Q: What does r²SCAN+rVV10 give for Li3Cr2UTe6 [#12]?
A: The plasma frequency is 0.60 eV, the rms Fermi velocity is 2.08 ×10⁵ m/s, the resistivity times mean free path is 298 ×10⁻¹⁶ Ω m², the lowest plasma frequency is 0.54 eV, the highest plasma frequency is 0.65 eV and the resistivity times mean free path along best axis is 260 ×10⁻¹⁶ Ω m².

Task: estimate the DFT-r2SCAN result for cubic Laves phase YPt2.
Answer: plasma frequency 3.74 eV, rms Fermi velocity 4.74 ×10⁵ m/s and resistivity times mean free path 17.8 ×10⁻¹⁶ Ω m²

Task: estimate the DFT-r2SCAN result for Ba7PdAg4 [#8].
Answer: plasma frequency 1.93 eV, rms Fermi velocity 2.93 ×10⁵ m/s, resistivity times mean free path 41.5 ×10⁻¹⁶ Ω m², lowest plasma frequency 1.76 eV, highest plasma frequency 2.15 eV and resistivity times mean free path along best axis 34.4 ×10⁻¹⁶ Ω m²

Q: What does DFT-r2SCAN give for TaNiPd2 [I4/mmm]?
A: The plasma frequency is 4.26 eV, the rms Fermi velocity is 5.11 ×10⁵ m/s, the resistivity times mean free path is 14.5 ×10⁻¹⁶ Ω m², the lowest plasma frequency is 3.98 eV, the highest plasma frequency is 4.40 eV and the resistivity times mean free path along best axis is 14.0 ×10⁻¹⁶ Ω m².

Q: What does r²SCAN+U give for BiCr2WO8 [#65]?
A: The plasma frequency is 1.94 eV, the rms Fermi velocity is 4.29 ×10⁵ m/s, the resistivity times mean free path is 60.7 ×10⁻¹⁶ Ω m², the lowest plasma frequency is 0.40 eV, the highest plasma frequency is 2.37 eV and the resistivity times mean free path along best axis is 40.0 ×10⁻¹⁶ Ω m².

Q: What does DFT-r2SCAN give for Ti2NbMn2 [Cmcm]?
A: The plasma frequency is 3.99 eV, the rms Fermi velocity is 4.05 ×10⁵ m/s, the resistivity times mean free path is 13.4 ×10⁻¹⁶ Ω m², the lowest plasma frequency is 2.66 eV, the highest plasma frequency is 4.69 eV and the resistivity times mean free path along best axis is 9.09 ×10⁻¹⁶ Ω m².

Q: What does DFT-r2SCAN give for La3AuSi3 [#44]?
A: The plasma frequency is 1.85 eV, the rms Fermi velocity is 2.71 ×10⁵ m/s, the resistivity times mean free path is 44.1 ×10⁻¹⁶ Ω m², the lowest plasma frequency is 0.48 eV, the highest plasma frequency is 2.80 eV and the resistivity times mean free path along best axis is 21.5 ×10⁻¹⁶ Ω m².

Task: estimate the DFT-r2SCAN result for MnFeGe [#189].
Answer: plasma frequency 3.12 eV, rms Fermi velocity 2.88 ×10⁵ m/s, resistivity times mean free path 21.4 ×10⁻¹⁶ Ω m², lowest plasma frequency 2.89 eV, highest plasma frequency 3.53 eV and resistivity times mean free path along best axis 14.7 ×10⁻¹⁶ Ω m²

Task: estimate the r²SCAN+rVV10 result for La2CuSe4 [#11].
Answer: plasma frequency 3.09 eV, rms Fermi velocity 10.9 ×10⁵ m/s, resistivity times mean free path 55.7 ×10⁻¹⁶ Ω m², lowest plasma frequency 0.08 eV, highest plasma frequency 5.35 eV and resistivity times mean free path along best axis 18.6 ×10⁻¹⁶ Ω m²

Q: What does DFT-r2SCAN give for Cu2AuZn [#25]?
A: The plasma frequency is 8.32 eV, the rms Fermi velocity is 11.4 ×10⁵ m/s, the resistivity times mean free path is 8.30 ×10⁻¹⁶ Ω m², the lowest plasma frequency is 8.27 eV, the highest plasma frequency is 8.38 eV and the resistivity times mean free path along best axis is 7.95 ×10⁻¹⁶ Ω m².

Task: estimate the DFT-r2SCAN result for Au4In3Ga4 [#71].
Answer: plasma frequency 6.23 eV, rms Fermi velocity 9.54 ×10⁵ m/s, resistivity times mean free path 12.8 ×10⁻¹⁶ Ω m², lowest plasma frequency 5.40 eV, highest plasma frequency 6.78 eV and resistivity times mean free path along best axis 11.0 ×10⁻¹⁶ Ω m²

Q: What does DFT-r2SCAN give for Ca2CuGa3 [#8]?
A: The plasma frequency is 4.07 eV, the rms Fermi velocity is 5.03 ×10⁵ m/s, the resistivity times mean free path is 17.3 ×10⁻¹⁶ Ω m², the lowest plasma frequency is 3.28 eV, the highest plasma frequency is 4.87 eV and the resistivity times mean free path along best axis is 12.4 ×10⁻¹⁶ Ω m².

Q: What does DFT-r2SCAN give for VNiB [#63]?
A: The plasma frequency is 3.38 eV, the rms Fermi velocity is 2.55 ×10⁵ m/s, the resistivity times mean free path is 12.2 ×10⁻¹⁶ Ω m², the lowest plasma frequency is 2.26 eV, the highest plasma frequency is 3.98 eV and the resistivity times mean free path along best axis is 8.40 ×10⁻¹⁶ Ω m².

Task: estimate the DFT-r2SCAN result for LaNbSi3 [P63/mmc].
Answer: plasma frequency 3.08 eV, rms Fermi velocity 3.51 ×10⁵ m/s, resistivity times mean free path 21.3 ×10⁻¹⁶ Ω m², lowest plasma frequency 2.87 eV, highest plasma frequency 3.46 eV and resistivity times mean free path along best axis 17.9 ×10⁻¹⁶ Ω m²

Task: estimate the DFT-r2SCAN result for NiSbP [#198].
Answer: plasma frequency 2.05 eV, rms Fermi velocity 3.28 ×10⁵ m/s and resistivity times mean free path 41.7 ×10⁻¹⁶ Ω m²

Task: estimate the r²SCAN+rVV10 result for NiAuGa2Te4 [#82].
Answer: plasma frequency 1.27 eV, rms Fermi velocity 2.76 ×10⁵ m/s, resistivity times mean free path 99.1 ×10⁻¹⁶ Ω m², lowest plasma frequency 1.19 eV, highest plasma frequency 1.31 eV and resistivity times mean free path along best axis 96.6 ×10⁻¹⁶ Ω m²